LAK on r2SCAN geometries predicts that an O atom (bonded to 1 In, 1 Ga and 2 Zn; to 1 In, 1 Ga and 1 Zn without the defect; 2.92 Å from the defect) at an O vacancy holding one H (charge +1; as H on metal; the missing O was bonded to 1 In, 1 Ga and 2 Zn; nearest metals Zn at 1.7 Å, Zn at 1.8 Å, Ga at 2.1 Å, In at 3.0 Å and Zn at 3.2 Å) in amorphous InGaZnO4 (cooled at 3 K/ps) (remark: such values missed their lab check; a learned potential made the glass; includes a lasting rearrangement of the glass) has a C_Q(¹⁷O) of -2.12 MHz.